Calculated properties

## Bi1 Nb1 Zr3, thin (001)-oriented layer, roughly 11 angstroms thick, using the ordered phase's crystallographic axes
r2SCAN results
density of states within about 0.2 eV of the Fermi level: 1.271 states/eV per atom

## Mg6 Ni1 O8 (Fm-3m)
HSE06 results
shear modulus (Hill average): 115.3 GPa
Young's modulus (Hill average): 277.8 GPa
elastic constant C11: 294.6 GPa
elastic constant C12: 87.42 GPa
elastic constant C44: 123.9 GPa
Poisson's ratio (Hill average): 0.204

## Cs3ReO4 (Imm2)
HSE06 results
calculated widest gap near the Fermi level: 2.989 eV
calculated gap between filled and empty levels: 2.989 eV

## Nb10 Sn7 (P-31m), gallium atom occupying a tin lattice site (6-fold site), 1 of 14 replaced
r2SCAN+SOC results
density of states within about 0.4 eV of the Fermi level: 0.570 states/eV per atom

## RuIr4 (R-3m)
PET-OMAD-S (machine-learned potential) results
volume: 13.9 Å³ per atom

## Mo3 S2 Se3 Te1 (Cm), nanosheet, number of layers: 1
HSE06+D3(BJ) results
remark: doubtful
ionization potential: 5.40 eV

## Ni1 Pt2 Y3 (P21/m)
r2SCAN+rVV10 results
density of states within about 0.4 eV of the Fermi level: 0.614 states/eV per atom

## MoVS3Se (Pm), sheet, 1 layer
rVV10 results
formation energy: -0.77 eV per atom

## MgCd5Te6 (P-4m2), Cl substituting for Te (site 1 of 3), 1 in 12
PBEsol+D3(BJ) results
remark: doubtful
net spin moment of the cell: 0.035 μB
largest spin moment on one atom: 0.002 μB

## glaserite-type Rb1.5Na0.5RuO4, neutral ruthenium vacancy defect, calculated in a cell of 42 atoms
N12 results
remark: doubtful
net spin moment of the cell: 7.999 μB
largest spin moment on one atom: 1.432 μB

## Al1 Sc1 Ti1 Zr1 (P4/nmm), neutral zirconium vacancy defect, 32 atoms per supercell, pure elements as reference
HSE06 results
remark: doubtful: it includes the strain energy of another functional's geometry
formation energy: 2.74 eV

## Sc1 Zn3 Zr1, thin (010)-oriented layer, roughly 13 angstroms thick, using the ordered phase's crystallographic axes
PBEsol results
work function: 3.10 eV

## Ta2NbSi3C6 (P3m1)
r2SCAN results
density of states within about 0.4 eV of the Fermi level: 0.193 states/eV per atom

## CoTeMoO6 (P21212), sheet, 2 layers
r2SCAN+rVV10 results
remark: not the ground state
hole mass (harmonic mean over directions): 5.867 m_e
largest spin moment on one atom: 2.646 μB

## Cr1 Rb1 Se2 (R3m), neutral copper at an interstitial site, calculated in a cell of 28 atoms
PBEsol results
net spin moment of the cell: 22 μB
largest spin moment on one atom: 2.890 μB

## ordered Cd0.4Zn0.6S0.2Se0.8 (C2), neutral zinc on the cadmium site, 40 atoms per supercell, pure elements as reference
SG4 results
remark: doubtful: it includes the strain energy of another functional's geometry
formation energy: -0.05 eV

## Al5 Ru8 Ti3 (I4mm), germanium atom occupying an aluminum lattice site (site 1 of 5), 1 of 10 replaced
HSE06 results
density of states within about 0.4 eV of the Fermi level: 0.443 states/eV per atom

## ordered ScOCl0.5Br0.5, selenium atom occupying a bromine lattice site in a sheet, 1 of 4 replaced
r2SCAN+D3(BJ) results
remark: doubtful
electron affinity: 6.40 eV

## HfSeTe (C2/m), sheet, 3 layers
MS0 results
electron affinity: 4.92 eV

## Nb2CoSi2 (C2/m), (001) surface, 15.9 Å film
PBEsol results
density of states within about 0.2 eV of the Fermi level: 0.594 states/eV per atom

## Co2Ag2Cu (R3m), (11-20) surface, 4.0 Å film
r2SCAN results
work function: 4.27 eV

## Ag1 Y4 Zn1 (P4/mmm), (110) facet, 10.0 Å thick film
HSE06 results
remark: doubtful: it includes the strain energy of another functional's geometry
surface energy: 0.98 J/m²

## C3 Cr2 N5 Ti6 (P1)
r2SCAN results
density of states within about 0.4 eV of the Fermi level: 0.248 states/eV per atom
spin polarisation near the Fermi level: -30.65 %
largest spin moment on one atom: 2.225 μB

## NbO (Pm-3m), Li substituting for Nb, 8.33% Li
HSE06 results
density of states within about 0.4 eV of the Fermi level: 0.222 states/eV per atom